First-principles data

Crystal & Case & Theory & Remark & Result \\
\hline
β-Si$_{3}$N$_{4}$ & substitutional Se on the N site, -2 charge state, spin-1/2, at the N site with 3 Si neighbors at an average distance of 1.74 Å, near-C1 symmetry & PBEsol on HSE06 geometries & this charge is never the stable one & integrated spin density summed over all N sites 0.26 electrons; integrated spin density summed over all Se sites 0.13 electrons; integrated spin density summed over all Si sites 0.61 electrons \\
wurtzite ZnO & substitutional S on the O site neighboring substitutional N on the O site, charge state +2, total spin 1/2, approximate point group C1 & PBEsol on HSE06 geometries & - & integrated spin density summed over all N sites 0.33 electrons; integrated spin density summed over all O sites 0.19 electrons; integrated spin density summed over all S sites 0.30 electrons; integrated spin density summed over all Zn sites 0.17 electrons \\